Task: estimate the PBE0 result for Ba7Ca8Ni(O2)16 (P1).
Answer: calculated lowest direct bandgap 4.09 eV, density 4.35 g/cm3 and formation energy with respect to competing phases 87 meV atom⁻¹

Q: What does r²SCAN+U give for La2CoTiO6 (P21/c)?
A: The ΔE_f is -3.25 eV atom⁻¹.

Q: What does r²SCAN give for BaV2WO6 (Amm2)?
A: The ε_static (point-charge screening) is 11.8.

Q: What does r²SCAN give for NbAl (P4/mmm)?
A: The magnetic moment per atom is 0.00 Bohr magnetons per atom.

Q: What does r²SCAN give for Ta8Nb4N11 (R-3m)?
A: The ΔE_f is -1.26 eV atom⁻¹.

Q: What does r²SCAN+U give for Sr8Ti7O20(O2)2 (P-1)?
A: The shear modulus is 88 GPa and the modulus of elasticity is 221 GPa.

Q: What does r²SCAN+rVV10 give for Y5GaTe4 (I4/m)?
A: The shear modulus is 38 GPa and the modulus of elasticity is 94 GPa.

Task: estimate the r²SCAN result for Ga2N (R3m).
Answer: V/N 13.6 Å³/atom